First-principles data

Within MACE-MPA-0 (machine-learned potential), tetragonal C2 Co1 La2 in I4/mmm is found to have a K_0 of 89 GPa. Within DFT (r2SCAN), Mo4Ir in I4/m is found to have a K_0 of 285 GPa. monoclinic O7 Sr1 Ti2 Zr1 in C2 was studied in MACE-MPA-0+D3(BJ) (machine-learned potential), where its K_0 equals 97 GPa. cubic Co1 In1 Mg1 Zr1 in F-43m (using the MgZrIrIn cell parameters) was studied in DFT-PBEsol, where its K_0 equals 89 GPa. orthorhombic Hf2 N4 V1 Zr1 in Pmmm was studied in MACE-MPA-0 (machine-learned potential), where its K_0 equals 250 GPa. Within DFT-PBEsol, tetragonal Al5 Co1 in P4/mmm is found to have a K_0 of 103 GPa. tetragonal Al1 Mo1 Ti2 in P4/mmm was studied in MACE-MPA-0 (machine-learned potential), where its K_0 equals 138 GPa. orthorhombic Ge6 Mg1 in Cmcm was studied in PET-OMat-S (machine-learned potential), where its K_0 equals 47 GPa. rhombohedral Cr1 F6 Tl1 in R-3 was studied in DFT-PBEsol, where its K_0 equals 28 GPa. hexagonal Al4 Hf5 in P6_3/mcm was studied in DFT-PBEsol, where its K_0 equals 116 GPa. V4AuAlSi2 in P-6m2 was studied in DFT (r2SCAN), where its K_0 equals 135 GPa. orthorhombic Hg1 Se1 Te1 Zn1 in Pmm2 was studied in SevenNet-l3i5 (machine-learned potential), where its K_0 equals 42 GPa.